the reaction Sc(N(CH3)2)3(g) + SiH3N(CH3)2(g) → ScSi(s) + 4 CH3NCH2(g) + 7/2 H2(g) by rev-vdW-DF2 (remark: this method missed its lab check, putting depositions too far uphill) → electronic reaction energy 4.09 eV, reaction free energy with each gas at 1 bar (200 °C) -0.06 eV, reaction free energy with each gas at 1 bar (300 °C) -0.78 eV, reaction free energy with each gas at 1 bar (400 °C) -1.50 eV
reaction 1/2 [Cu(Me-amd)]2(g) + 1/2 H2(g) → Cu(s) + HMe-amd(g), HMe-amd: N,N'-dimethylacetamidine, Me-amd: N,N'-dimethylacetamidinate by optB88-vdW//rev-vdW-DF2 (remark: this method missed its lab check, putting depositions too far uphill) → electronic reaction energy -0.63 eV, reaction free energy with each gas at 1 bar (200 °C) -0.69 eV, reaction free energy with each gas at 1 bar (300 °C) -0.72 eV, reaction free energy with each gas at 1 bar (400 °C) -0.75 eV
reaction Cu(P(CH3)3)(acac)(g) + 2 [AlH(CH3)2]2(g) → CuAl(s) + Al(acac)(CH3)2(g) + 2 Al(CH3)3(g) + P(CH3)3(g) + 2 H2(g), acac: acetylacetonate by r2SCAN+rVV10//rev-vdW-DF2 (remark: this method missed its lab check, putting depositions too far uphill) → electronic reaction energy -1.48 eV, reaction free energy with each gas at 1 bar (200 °C) -3.51 eV, reaction free energy with each gas at 1 bar (300 °C) -3.90 eV, reaction free energy with each gas at 1 bar (400 °C) -4.28 eV
reaction Ru(hfac)2(CO)2(g) + 5 H2(g) + 6 O2(g) → Ru(s) + 6 CO2(g) + 6 CO(g) + 12 HF(g), hfac: hexafluoroacetylacetonate by r2SCAN+rVV10//rev-vdW-DF2 (remark: this method missed its lab check, putting depositions too far uphill) → electronic reaction energy -22.46 eV, reaction free energy with each gas at 1 bar (200 °C) -31.57 eV, reaction free energy with each gas at 1 bar (300 °C) -33.48 eV, reaction free energy with each gas at 1 bar (400 °C) -35.39 eV
conversion of one WCl₆(g) with 3 CH₃CH(CH₃)OH(g) to W(s), releasing 3 CH₃C(CH₃)O(g) and 6 HCl(g) by r2SCAN+rVV10//rev-vdW-DF2 (remark: this method missed its lab check, putting depositions too far uphill) → electronic reaction energy 3.72 eV, reaction free energy with each gas at 1 bar (200 °C) -0.68 eV, reaction free energy with each gas at 1 bar (300 °C) -1.44 eV, reaction free energy with each gas at 1 bar (400 °C) -2.21 eV
reaction Ti(N(CH3)2)3Cp(g) + SiCl4(g) + 8 H2(g) → TiSi(s) + 3 HCN(g) + 8 CH4(g) + 4 HCl(g) by rev-vdW-DF2 (remark: this method missed its lab check, putting depositions too far uphill) → electronic reaction energy 1.67 eV, reaction free energy with each gas at 1 bar (200 °C) -2.08 eV, reaction free energy with each gas at 1 bar (300 °C) -2.94 eV, reaction free energy with each gas at 1 bar (400 °C) -3.77 eV
reaction Ir(MeCp)(cod)(g) + 9/2 CH3CH(CH3)OH(g) → Ir(s) + 9/2 CH3C(CH2)OH(g) + 7 C2H4(g), cod: 1,5-cyclooctadiene by rev-vdW-DF2 (remark: this method missed its lab check, putting depositions too far uphill) → electronic reaction energy 7.15 eV, reaction free energy with each gas at 1 bar (200 °C) 1.37 eV, reaction free energy with each gas at 1 bar (300 °C) 0.30 eV, reaction free energy with each gas at 1 bar (400 °C) -0.76 eV
reaction Rh(hfac)(CO)2(g) + 7/4 O3(g) → Rh(s) + 5/4 CF4(g) + 23/4 CO(g) + 7/4 O2(g) + HF(g), hfac: hexafluoroacetylacetonate by rev-vdW-DF2 (remark: this method missed its lab check, putting depositions too far uphill) → electronic reaction energy -1.67 eV, reaction free energy with each gas at 1 bar (200 °C) -7.21 eV, reaction free energy with each gas at 1 bar (300 °C) -8.28 eV, reaction free energy with each gas at 1 bar (400 °C) -9.32 eV
reaction MoCp(CO)2(NO)(g) + 1/12 N2H4(g) → Mo(s) + 5/6 CpH(g) + 17/6 CO(g) + 7/12 N2(g) + 1/6 H2O(g) by optB88-vdW//rev-vdW-DF2 (remark: this method missed its lab check, putting depositions too far uphill) → electronic reaction energy 1.76 eV, reaction free energy with each gas at 1 bar (200 °C) -0.83 eV, reaction free energy with each gas at 1 bar (300 °C) -1.32 eV, reaction free energy with each gas at 1 bar (400 °C) -1.80 eV
gas–solid reaction NiCl₂(g) + HCHO(g) -> Ni(s) + CO(g) + 2 HCl(g) by r2SCAN+rVV10//rev-vdW-DF2 (remark: this method missed its lab check, putting depositions too far uphill) → electronic reaction energy -0.61 eV, reaction free energy with each gas at 1 bar (200 °C) -1.24 eV, reaction free energy with each gas at 1 bar (300 °C) -1.34 eV, reaction free energy with each gas at 1 bar (400 °C) -1.44 eV
TiCl₄(g) + 4 Si₂H₆(g) → TiSi₂(s) + 2 SiCl₂(g) + 4 H₂(g) + 4 SiH₄(g) by RPBE//rev-vdW-DF2 (remark: this method missed its lab check, putting depositions too far uphill) → electronic reaction energy 2.46 eV, reaction free energy with each gas at 1 bar (200 °C) -0.45 eV, reaction free energy with each gas at 1 bar (300 °C) -0.99 eV, reaction free energy with each gas at 1 bar (400 °C) -1.53 eV
the reaction RuCl2(CO)3(g) + 5/3 Al(CH3)3(g) → RuAl(s) + 2/3 AlCl3(g) + 5/2 C2H6(g) + 3 CO(g) by optB88-vdW//rev-vdW-DF2 (remark: this method missed its lab check, putting depositions too far uphill) → electronic reaction energy -2.46 eV, reaction free energy with each gas at 1 bar (200 °C) -4.11 eV, reaction free energy with each gas at 1 bar (300 °C) -4.46 eV, reaction free energy with each gas at 1 bar (400 °C) -4.79 eV
reaction Ni(EtCp)2(g) + 2 SiH3CH3(g) → NiSi2(s) + 2 cyclo[C(CHCH3)CHCHCHCH](g) + 3 H2(g) + 2 CH4(g) by optB88-vdW//rev-vdW-DF2 (remark: this method missed its lab check, putting depositions too far uphill) → electronic reaction energy -0.23 eV, reaction free energy with each gas at 1 bar (200 °C) -2.77 eV, reaction free energy with each gas at 1 bar (300 °C) -3.24 eV, reaction free energy with each gas at 1 bar (400 °C) -3.71 eV
reaction Co(iPr-amd)2(g) + 2/3 Si3H8(g) → CoSi2(s) + 2 HiPr-amd(g) + 5/3 H2(g), HiPr-amd: N,N'-diisopropylacetamidine, iPr-amd: N,N'-diisopropylacetamidinate by rev-vdW-DF2 (remark: this method missed its lab check, putting depositions too far uphill) → electronic reaction energy -3.78 eV, reaction free energy with each gas at 1 bar (200 °C) -4.86 eV, reaction free energy with each gas at 1 bar (300 °C) -5.10 eV, reaction free energy with each gas at 1 bar (400 °C) -5.34 eV
net deposition reaction MoF₆(g) + 21/2 SiH₂I₂(g) = MoSi₂(s) + 3/2 SiF₄(g) + 7 SiHI₃(g) + 7 H₂(g) by optB88-vdW//rev-vdW-DF2 (remark: this method missed its lab check, putting depositions too far uphill) → electronic reaction energy -7.65 eV, reaction free energy with each gas at 1 bar (200 °C) -9.30 eV, reaction free energy with each gas at 1 bar (300 °C) -9.60 eV, reaction free energy with each gas at 1 bar (400 °C) -9.92 eV
reaction Co(tmeda)Cl2(g) → Co(s) + 5/2 C(s) + N2(g) + 7/2 CH4(g) + 2 HCl(g), tmeda: tetramethylethylenediamine by r2SCAN+rVV10//rev-vdW-DF2 (remark: this method missed its lab check, putting depositions too far uphill) → electronic reaction energy -0.12 eV, reaction free energy with each gas at 1 bar (200 °C) -4.40 eV, reaction free energy with each gas at 1 bar (300 °C) -5.16 eV, reaction free energy with each gas at 1 bar (400 °C) -5.92 eV
reaction Ni(acac)2(g) + 2 SiH2Cl2(g) → NiSi(s) + 2 Hacac(g) + SiCl2(g) + 2 HCl(g), Hacac: acetylacetone (enol), acac: acetylacetonate by rev-vdW-DF2 (remark: this method missed its lab check, putting depositions too far uphill) → electronic reaction energy 1.22 eV, reaction free energy with each gas at 1 bar (200 °C) -0.26 eV, reaction free energy with each gas at 1 bar (300 °C) -0.56 eV, reaction free energy with each gas at 1 bar (400 °C) -0.86 eV
the reaction 2 Ni(iPr-dad)2(g) + 3 AlI3(g) → Ni2Al3(s) + 8 CH3CCH(g) + 8 HCN(g) + 15/2 H2(g) + 9 HI(g), iPr-dad: 1,4-diisopropyl-1,4-diazabutadiene by optB88-vdW//rev-vdW-DF2 (remark: this method missed its lab check, putting depositions too far uphill) → electronic reaction energy 37.74 eV, reaction free energy with each gas at 1 bar (200 °C) 13.29 eV, reaction free energy with each gas at 1 bar (300 °C) 9.07 eV, reaction free energy with each gas at 1 bar (400 °C) 4.83 eV
reaction Pt(CH3)3Cp(g) + (CH3)3CNH2(g) → Pt(s) + CH3C(CH2)NH2(g) + 9/2 C2H4(g) by rev-vdW-DF2 (remark: this method missed its lab check, putting depositions too far uphill) → electronic reaction energy 1.90 eV, reaction free energy with each gas at 1 bar (200 °C) -0.94 eV, reaction free energy with each gas at 1 bar (300 °C) -1.48 eV, reaction free energy with each gas at 1 bar (400 °C) -2.01 eV
the reaction Zr(CH3O)(MeCp)2(CH3)(g) + 3 Al(C2H5)3(g) → ZrAl3(s) + 2 cyclo[C(CH2)CHCHCHCH](g) + 9 C2H4(g) + CO(g) + 13/2 H2(g) + CH4(g) by optB88-vdW//rev-vdW-DF2 (remark: this method missed its lab check, putting depositions too far uphill) → electronic reaction energy 13.51 eV, reaction free energy with each gas at 1 bar (200 °C) 2.00 eV, reaction free energy with each gas at 1 bar (300 °C) 0.00 eV, reaction free energy with each gas at 1 bar (400 °C) -1.99 eV
reaction Co(acac)2(g) + 8 O2(g) → Co(s) + 10 CO2(g) + 7 H2(g), acac: acetylacetonate by optB88-vdW//rev-vdW-DF2 (remark: this method missed its lab check, putting depositions too far uphill) → electronic reaction energy -30.40 eV, reaction free energy with each gas at 1 bar (200 °C) -36.09 eV, reaction free energy with each gas at 1 bar (300 °C) -37.03 eV, reaction free energy with each gas at 1 bar (400 °C) -37.99 eV
the reaction HfCpCl3(g) + SiH4(g) → HfSi(s) + CpH(g) + 3 HCl(g) by rev-vdW-DF2 (remark: this method missed its lab check, putting depositions too far uphill) → electronic reaction energy 3.74 eV, reaction free energy with each gas at 1 bar (200 °C) 2.54 eV, reaction free energy with each gas at 1 bar (300 °C) 2.30 eV, reaction free energy with each gas at 1 bar (400 °C) 2.05 eV